compound & space group & functional & shear modulus μ [GPa] & Young's modulus of elasticity [GPa] & ν & density [g/cm^3] & bulk modulus [GPa] & A^U \\
\hline
orthorhombic AgMgIn$_2$Te$_4$ & No. 42 & r²SCAN+rVV10 & 11.8 & 31.5 & 0.34 & 5.31 & 27.5 & 2.5 \\